Simulation summary

When the gas-phase dissociative ionization e⁻ + WF5(NHtBu) → WF4(NHtBu)⁺ + F + 2 e⁻ is calculated with r2SCAN-D4//ωB97X-D3(BJ) (remark: not checked against measurements), the thermodynamic threshold energy at 0 K is 12.21 eV.
We ran PBE0-D3(BJ)//ωB97X-D3(BJ) on the gas-phase dissociative electron attachment e⁻ + SiH2Ph → SiH2⁻ + Ph (remark: not checked against measurements) and found that its thermodynamic threshold energy at 0 K is 2.16 eV.
We ran CCSD(T)//ωB97X-D3(BJ) on the gas-phase ion-pair formation e⁻ + MeOCH2CH2OMe → CH3OCH2CH2OCH2⁺ (rearranged) + H⁻ + e⁻ (parent molecule: 1,2-dimethoxyethane) (remark: not checked against measurements) and found that its thermodynamic threshold energy at 0 K is 9.52 eV.
We ran r2SCAN-D4//ωB97X-D3(BJ) on the gas-phase electron-impact dissociative ionization RuBr2(CO) + e⁻ → Br⁺ + RuBr(CO) + 2e⁻ (remark: not checked against measurements; a ground state's spin is unsure) and found that its thermodynamic threshold energy at 0 K is 15.01 eV.
When the gas-phase dissociative ionization e⁻ + ZrCpBr2 → ZrBr2⁺ + Cp + 2 e⁻ is calculated with ωB97M-V//ωB97X-D3(BJ) (remark: not checked against measurements), the thermodynamic threshold energy at 0 K is 11.96 eV.
We ran ωB97M-V//ωB97X-D3(BJ) on the gas-phase dissociative ionization e⁻ + CH3CHF2 → CH3CF2⁺ + H + 2 e⁻ (parent molecule: 1,1-difluoroethane) and found that its thermodynamic threshold energy at 0 K is 11.89 eV.
When the gas-phase dissociative ionization e⁻ + TeCl(SMe) → TeCl⁺ + SMe + 2 e⁻ is calculated with B2GP-PLYP-D3(BJ)//ωB97X-D3(BJ) (remark: not checked against measurements), the thermodynamic threshold energy at 0 K is 11.01 eV.
When the gas-phase dissociative electron attachment e⁻ + BH2Ph → BH2⁻ + Ph is calculated with PBE0-D3(BJ)//ωB97X-D3(BJ) (remark: not checked against measurements; a ground state's spin is unsure), the thermodynamic threshold energy at 0 K is 4.62 eV.
We ran CCSD(T)//ωB97X-D3(BJ) on Ir(O)H2⁺ formation from gas-phase IrO2H2 (e⁻ + IrO2H2 → Ir(O)H2⁺ + O + 2e⁻) (remark: not checked against measurements; a large triples correction) and found that its thermodynamic threshold energy at 0 K is 13.99 eV.
We ran PBE0-D3(BJ)//ωB97X-D3(BJ) on the gas-phase dissociative ionization e⁻ + RuH2(PF3)2 → RuH(PF3)2 + H⁺ + 2 e⁻ (remark: not checked against measurements) and found that its thermodynamic threshold energy at 0 K is 16.49 eV.
When the reaction GeF2Cl2(g) + e⁻ → GeF2Cl⁻(g) + Cl(g) is calculated with CCSD(T)//ωB97X-D3(BJ) (remark: not checked against measurements), the thermodynamic threshold energy at 0 K is 0.19 eV.
We ran r2SCAN-D4//ωB97X-D3(BJ) on the gas-phase dissociative electron attachment e⁻ + nHexNH2 → CH3CH2CH2CH2CH2CH2⁻ + NH2 (parent molecule: hexylamine) (remark: not checked against measurements) and found that its thermodynamic threshold energy at 0 K is 3.38 eV.
When the gas-phase dissociative electron attachment e⁻ + AlCl(OiPr) → Al(OiPr) + Cl⁻ is calculated with CCSD(T)//ωB97X-D3(BJ) (remark: not checked against measurements), the thermodynamic threshold energy at 0 K is -0.59 eV.
We ran PBE0-D3(BJ)//ωB97X-D3(BJ) on the fragmentation of gaseous B2(OH)4 into HOBB(OH)2 and OH⁻ upon electron capture (parent molecule: tetrahydroxydiboron) (remark: not checked against measurements) and found that its thermodynamic threshold energy at 0 K is 4.55 eV.
When the gas-phase dissociative ionization e⁻ + SnCl4(NHMe2) → SnCl3(NHMe2) + Cl⁺ + 2 e⁻ is calculated with r2SCAN-D4//ωB97X-D3(BJ) (remark: not checked against measurements), the thermodynamic threshold energy at 0 K is 16.32 eV.
We ran r2SCAN-D4//ωB97X-D3(BJ) on the reaction Hf(SH)3(g) + e⁻ → Hf(SH)2⁻(g) + SH(g) (remark: not checked against measurements) and found that its thermodynamic threshold energy at 0 K is 2.91 eV.
When the gas-phase dissociative ionization e⁻ + H2CN → CH2⁺ + N + 2 e⁻ (parent molecule: methaniminyl radical) is calculated with CCSD(T)//ωB97X-D3(BJ) (remark: not checked against measurements), the thermodynamic threshold energy at 0 K is 16.64 eV.
When the gas-phase ion-pair formation e⁻ + ZrCp(NH2)3 → Zr(NH2)3⁺ + Cp⁻ + e⁻ is calculated with PBE0-D3(BJ)//ωB97X-D3(BJ) (remark: not checked against measurements), the thermodynamic threshold energy at 0 K is 7.97 eV.
When the gas-phase dissociative ionization e⁻ + AsCl2(NEtMe) → AsCl(NEtMe)⁺ + Cl + 2 e⁻ is calculated with PBE0-D3(BJ)//ωB97X-D3(BJ) (remark: not checked against measurements), the thermodynamic threshold energy at 0 K is 10.05 eV.
When the gas-phase ion-pair formation e⁻ + AlH3(NMe3) → AlH3⁻ + NMe3⁺ + e⁻ is calculated with CCSD(T)//ωB97X-D3(BJ) (remark: not checked against measurements), the thermodynamic threshold energy at 0 K is 8.86 eV.
We ran CCSD(T)//ωB97X-D3(BJ) on the gas-phase ion-pair formation e⁻ + Lu(OH)2 → Lu(OH)⁺ + OH⁻ + e⁻ (remark: not checked against measurements) and found that its thermodynamic threshold energy at 0 K is 9.31 eV.
We ran r2SCAN-D4//ωB97X-D3(BJ) on the reaction WCl2(OH)(g) + e⁻ → WCl(OH)⁻(g) + Cl(g) (remark: not checked against measurements) and found that its thermodynamic threshold energy at 0 K is 3.49 eV.
We ran PBE0-D3(BJ)//ωB97X-D3(BJ) on the gas-phase dissociative ionization e⁻ + BH(OMe)2 → B(OMe)2⁺ + H + 2 e⁻ (remark: not checked against measurements) and found that its thermodynamic threshold energy at 0 K is 10.47 eV.
When the gas-phase dissociative electron attachment e⁻ + ZnCl(dmp) → Zn(dmp) + Cl⁻ (dmp: 3-dimethylaminopropyl) is calculated with B2GP-PLYP-D3(BJ)//ωB97X-D3(BJ) (remark: not checked against measurements), the thermodynamic threshold energy at 0 K is 1.37 eV.
When the gas-phase electron-impact dissociative ionization SiCl(OH) + e⁻ → Cl⁺ + Si(OH) + 2e⁻ is calculated with B2GP-PLYP-D3(BJ)//ωB97X-D3(BJ) (remark: not checked against measurements), the thermodynamic threshold energy at 0 K is 17.46 eV.
We ran ωB97M-V//ωB97X-D3(BJ) on the gas-phase dissociative ionization e⁻ + SiF2(OtBu) → SiF(OtBu) + F⁺ + 2 e⁻ (remark: not checked against measurements) and found that its thermodynamic threshold energy at 0 K is 21.75 eV.
We ran ωB97M-V//ωB97X-D3(BJ) on the gas-phase dissociative electron attachment e⁻ + InCl3(NCMe) → InCl2(NCMe) + Cl⁻ (NCMe: acetonitrile) (remark: not checked against measurements) and found that its thermodynamic threshold energy at 0 K is 0.42 eV.
We ran PBE0-D3(BJ)//ωB97X-D3(BJ) on the gas-phase dissociative electron attachment e⁻ + EtOH → CH3CHOH⁻ + H (parent molecule: ethanol) (remark: not checked against measurements) and found that its thermodynamic threshold energy at 0 K is 4.30 eV.
We ran CCSD(T)//ωB97X-D3(BJ) on the gas-phase dissociative electron attachment e⁻ + As(vinyl)3 → As(vinyl)2⁻ + C2H3 (remark: not checked against measurements) and found that its thermodynamic threshold energy at 0 K is 1.57 eV.
When the gas-phase dissociative electron attachment e⁻ + MePO3H2 → CH3PO2OH + H⁻ (parent molecule: methylphosphonic acid) is calculated with B2GP-PLYP-D3(BJ)//ωB97X-D3(BJ) (remark: not checked against measurements), the thermodynamic threshold energy at 0 K is 4.28 eV.
We ran B2GP-PLYP-D3(BJ)//ωB97X-D3(BJ) on the gas-phase dissociative ionization e⁻ + AsMe2 → AsMe⁺ + CH3 + 2 e⁻ (remark: not checked against measurements) and found that its thermodynamic threshold energy at 0 K is 11.02 eV.
When the gas-phase ion-pair formation e⁻ + In(EtCp)Me2 → In(EtCp)Me⁺ + CH3⁻ + e⁻ is calculated with ωB97M-V//ωB97X-D3(BJ) (remark: not checked against measurements), the thermodynamic threshold energy at 0 K is 8.14 eV.